First-principles data

Task: estimate the WC result for lead orthosilicate in I4/mmm.
Answer: calculated lowest direct bandgap 2.085 eV

Task: estimate the rev-vdW-DF2 result for Pb5SnPt6 in R32.
Answer: average DOS within approximately ±0.4 eV of the Fermi level 0.480 states/eV per atom